Computed values

## C15 TaCr2
DFT-r2SCAN results
N(E) within ~0.4 eV of E_F: 0.952 states/eV per atom

## Sr2Rh4Sn3Bi (space group P-4m2), neutral Sr vacancy, 30-atom cell
DFT-HSE06 results
N(E) within ~0.4 eV of E_F: 0.417 states/eV per atom